Q: What does MACE-MPA-0 (machine-learned potential) give for Al1 Cd1 Cu1 S3 [Cm]?
A: The V/N is 21.1 Å^3/atom.

Q: What does r2SCAN+D3(BJ) give for ordered Ba0.75Ca0.25S [P4/mmm]?
A: The mean high-frequency relative permittivity is 4.435, the long-wavelength refractive index n_∞ averaged over polarisation directions is 2.106 and the birefringence n_∥ − n_⊥ relative to the optic axis is 0.002.

Q: What does DFT (r2SCAN) give for BePbPAs [I212121] (on the lattice of BeSnPAs)?
A: The mean nearest-neighbour (NN) spacing is 2.286 Å and the average distance from the Pb site to its 4 nearest neighbors is 2.630 Å.

Q: What does DFT (PBEsol) give for Al1 Cu1 Pd1 Rh1 [F-43m] (external pressure of 3 GPa)?
A: The wavenumber of the lowest-lying optical phonon at the Brillouin zone centre (negative if imaginary) is 183.7 cm-1.

Task: estimate the DFT (PBEsol) result for Sc4S3O4 [Amm2].
Answer: directionally averaged hole effective mass (harmonic mean) 0.662 mₑ, Voigt–Reuss–Hill shear modulus 49.29 GPa, Hill Young's modulus E_H 129.8 GPa, VRH Poisson's ratio 0.316 and polycrystalline longitudinal elastic wave velocity v_l 7.022 km/s

Task: estimate the optB86b-vdW result for Ga1 N4 Sc2 Y1 [Cmmm] (-0.8% (001) biaxial strain).
Answer: theoretical direct band gap 0.450 eV

Q: What does DFT (PBEsol) give for O2 Sr1 Zn1 [P3121]?
A: The directionally averaged hole effective mass (harmonic mean) is 2.769 mₑ, the Voigt–Reuss–Hill shear modulus is 30.51 GPa, the Hill Young's modulus E_H is 83.13 GPa, the elastic stiffness coefficient c11 is 148.5 GPa and the elastic stiffness coefficient c12 is 94.51 GPa.

Q: What does AM05 give for Hg2 In3 Li3 Te8 [P-4]?
A: The CBM effective mass is 0.12 mₑ.

Task: estimate the MACE-MPA-0 (machine-learned potential) result for Br1 Cl1 O2 Pb2 Zn1 [Cm] (remark: doubtful: it includes the strain energy of another functional's geometry).
Answer: enthalpy of mixing ΔH_mix from the C2/m end members Pb2ZnO2Br2 and Pb2ZnO2Cl2 2.682 meV per atom

Q: What does DFT (r2SCAN) give for cubic perovskite SrFeO3?
A: The V/N is 11.2 Å^3/atom.

Task: estimate the DFT (r2SCAN) result for BaYCa2Pt [P4/mmm] (remark: doubtful).
Answer: D(E) averaged from about 0.2 eV below to about 0.2 eV above E_F 0.857 states/eV per atom

Q: What does TM give for Cu1 In2 Zr1 [P4/mmm] (in the unit cell of ZrAgIn2)?
A: The D(E) averaged from about 0.2 eV below to about 0.2 eV above E_F is 0.389 states/eV per atom and the mean Fermi speed is 5.628 10⁵ m/s.

Task: estimate the optB88-vdW result for Sn6STe5 [C2/m].
Answer: V/N 33.0 Å^3/atom

Task: estimate the SevenNet-0 (machine-learned potential) result for Cs3 F1 O4 S1 [P-43m].
Answer: Voigt–Reuss–Hill shear modulus 10.48 GPa, Hill Young's modulus E_H 27.40 GPa, elastic stiffness coefficient c11 36.94 GPa, elastic stiffness coefficient c12 16.98 GPa, elastic stiffness coefficient c44 10.84 GPa and VRH Poisson's ratio 0.307

Q: What does PET-OMat-S+D3(BJ) (machine-learned potential) give for In3Ga2P3Sb2 [R3m]?
A: The elastic stiffness coefficient c44 is 17.94 GPa, the VRH Poisson's ratio is 0.325, the Vickers hardness predicted by an empirical model is 3.195 GPa, the polycrystalline longitudinal elastic wave velocity v_l is 3.995 km/s, the polycrystalline transverse sound velocity is 2.036 km/s and the Debye temperature from elastic constants is 227.3 K.

Q: What does MS1 give for As1 Ru1 Sb1 [Pmn21] (in the unit cell of NiSbAs)?
A: The D(E) averaged from about 0.2 eV below to about 0.2 eV above E_F is 0.676 states/eV per atom.

In experiments on Al1 Nb1 O4 (C2/m), the static permittivity is 12 (ceramic, microwave frequency).
Task: estimate the DFT (PBEsol) result for Al1 Nb1 O4 [P2/c].
Answer: total (electronic + ionic) dielectric constant 23.0

Q: What does hybrid DFT (HSE06) give for ordered PbSe0.8Te0.2 [C2/m]?
A: The theoretical band gap is 0.86 eV.

Task: estimate the hybrid DFT (HSE06) result for K1 Na2 P1 [Fm-3m].
Answer: CBM effective mass 0.15 mₑ

Q: What does r2SCAN+D3(BJ) give for ordered SnS1.25Se0.75 [Pm]?
A: The V/N is 24.3 Å^3/atom.

Task: estimate the DFT (PBEsol) result for Na1 O2 Rh1 [R3m].
Answer: ΔE_f -1.17 eV per atom

Q: What does WC give for Cd3 S2 Se4 Zn3 [P3m1]?
A: The theoretical band gap is 0.63 eV.

Task: estimate the hybrid DFT (HSE06) result for As1 Cs1 H1 [P-1].
Answer: theoretical band gap 1.23 eV

Q: What does DFT (LDA) give for Br2 Cl2 Hg1 Na2 [Cmmm]?
A: The V/N is 24.9 Å^3/atom.

Q: What does r2SCAN+D4 give for SrCd2O3 [Immm] (on the lattice of SrZn2O3)?
A: The theoretical direct band gap is 1.794 eV.

Q: What does DFT (r2SCAN) give for F6 W1 Zn1 [P312] (remark: doubtful: a missing or small moment may come from starting with too little spin, or none)?
A: The wavenumber of the lowest-lying optical phonon at the Brillouin zone centre (negative if imaginary) is 97.17 cm-1.

Q: What does DFT (r2SCAN) give for Ga1 N1 V2 Zr1 [Cmcm]?
A: The V/N is 13.4 Å^3/atom.

Q: What does DFT (r2SCAN) give for CdMg3Te4 [R3m]?
A: The V/N is 34.2 Å^3/atom.

Q: What does DFT (PBEsol) give for Ac4 S1 Se3 Te2 [Cm] (+0.5% uniaxial strain parallel to [010])?
A: The wavenumber of the lowest-lying optical phonon at the Brillouin zone centre (negative if imaginary) is 39.17 cm-1.

Task: estimate the SCAN+rVV10 result for Hf2 Ir1 Ti3 [R-3m].
Answer: V/N 17.5 Å^3/atom

Task: estimate the hybrid DFT (HSE06) result for As2 Cu1 In3 S2 [P-4m2] (remark: without LO-TO splitting).
Answer: top zone-centre optical mode 299 cm-1

Task: estimate the DFT (r2SCAN) result for Mg1 S3 Te2 Zn4 [Imm2] (in the unit cell of CdZn4S3Te2).
Answer: wavenumber of the lowest-lying optical phonon at the Brillouin zone centre (negative if imaginary) 42.96 cm-1